First-principles data

Formula  Case  Theory  Remark  Result
amorphous HfO2 with 6.7 OH per nm², then modified (added HF: 6.7 per nm²)  recoil ejection of H2O from the surface, 0 K, 1.19 nm² cell, kick of H2O as one unit along the outward surface normal, not covalently bound, H outermost  r²SCAN molecular dynamics  not checked against measurements; may be off, as the trajectory didn't conserve energy well; a learned potential made the glass; the threshold for a recoil of one of its atoms alone could be quite different  minimum recoil kinetic energy needed to escape the surface 0.991 eV; recoil threshold energy normalised by the frozen-atom removal energy 0.93
Cl/Si(100)-(2×1) (two Cl per dimer, one on each atom)  recoil ejection of SiCl from the surface, whole-group recoil of SiCl (3 Si-Si bonds to the surface, Si depth 1.94 Å below the highest atom), polar angle 50° from the outward normal, random unblocked azimuth, 1.18 nm² cell, 0 K  r²SCAN molecular dynamics  this method missed its lab check on differences between elements' cohesive energies; may be off, as the trajectory didn't conserve energy well; it passes close to another atom; the threshold for a recoil of one of its atoms alone could be quite different  threshold recoil energy for ejection of Si as SiCl2 8.40 eV
β-Si3N4(0001) with 6.0 nm⁻² surface Si–H species and 6.0 nm⁻² NH  recoil ejection of N from the surface, nitrogen at a depth of 1.01 Å from the slab's highest atom, attached through 3 N–Si bonds, recoiling perpendicularly outward, 0 K, 1.50 nm² cell  r²SCAN molecular dynamics  not checked against measurements  minimum recoil kinetic energy needed to escape the surface 12.8 eV; recoil threshold energy normalised by the frozen-atom removal energy 1.15
GaN(10-10):F,H (F on each top Ga, H on each top N)  recoil ejection of GaF from the surface, GaF with 3 Ga-N bonds to the surface given a translational kick straight out along the normal, its Ga starting 1.60 Å under the highest atom, in a 0.99 nm² cell at 0 K  r²SCAN molecular dynamics  not checked against measurements; the threshold for a recoil of one of its atoms alone could be quite different  minimum recoil kinetic energy needed to escape the surface 10.9 eV; recoil threshold energy normalised by the frozen-atom removal energy 1.62
clean Mo(110) surface after addition of 1.2 Br/nm²  recoil ejection of MoBr from the surface, kick along the outward normal to the group MoBr as a whole with ligands that it shared with its neighbours, which has 10 Mo-Mo and 2 Br-Mo bonds to the surface and whose Mo lies 2.09 Å below the highest atom, 0.84 nm² cell at 0 K  r²SCAN molecular dynamics  this method missed its lab check on differences between elements' cohesive energies; the threshold for a recoil of one of its atoms alone could be quite different  minimum recoil kinetic energy needed to escape the surface 9.22 eV; recoil threshold energy normalised by the frozen-atom removal energy 1.11
non-crystalline Si2N2O carrying NH2 (1.7 per nm²), OH (3.4 per nm²) and NH (3.4 per nm²)  recoil ejection of Si(OH) from the surface, kick along the outward surface normal applied to Si(OH) as a unit, 1 Si-O and 2 Si-N surface bonds, Si 2.26 Å beneath the topmost atom, 1.18 nm² supercell, T = 0 K  r²SCAN molecular dynamics  not checked against measurements; a learned potential made the glass; the threshold for a recoil of one of its atoms alone could be quite different  threshold recoil energy (at which the Si leaves as fragment of 1 Si, 1 N, 2 H and 1 O) 21.0 eV
bare zinc-blende ZnS(110)  recoil ejection of Zn from the surface, zinc at a depth of 0.56 Å from the slab's highest atom, attached through 3 Zn–S bonds, recoiling perpendicularly outward, 0 K, 1.22 nm² cell  r²SCAN molecular dynamics  not checked against measurements  minimum recoil kinetic energy needed to escape the surface 7.22 eV; recoil threshold energy normalised by the frozen-atom removal energy 1.34
(-111) facet of monoclinic ZrO2, bare before replacement of O by 2 F at 3.0 nm⁻²  recoil ejection of Zr from the surface, out-of-plane outward kick to Zr, surface bonds 4 Zr-O and 3 Zr-F, 1.76 Å below the highest atom, 1.33 nm² cell, T 0 K  r²SCAN molecular dynamics  not checked against measurements; may be off, as the trajectory didn't conserve energy well; the free atom's calculated spin isn't the real one's; it passes close to another atom; a weaker kick sends it skimming sideways, and might free it in the end  threshold recoil energy for ejection of Zr as ZrF2O 19.6 eV
fluorinated bixbyite Y2O3(111) (3.1 bridging F nm⁻²)  recoil ejection of O from the surface, oxygen at a depth of 1.78 Å from the slab's highest atom, attached through 4 O–Y bonds, recoiling perpendicularly outward, 0 K, 1.94 nm² cell  r²SCAN molecular dynamics  not checked against measurements  minimum recoil kinetic energy needed to escape the surface 11.7 eV; recoil threshold energy normalised by the frozen-atom removal energy 1.19
initially bare Cu(111), then modified (added I: 4.6 per nm²)  recoil ejection of I from the surface, kick along the outward normal to the I atom, which has 3 I-Cu bonds to the surface and is outermost, 0.66 nm² cell at 0 K  r²SCAN molecular dynamics  this method missed its lab check on differences between elements' cohesive energies  minimum recoil kinetic energy needed to escape the surface 3.07 eV; recoil threshold energy normalised by the frozen-atom removal energy 1.08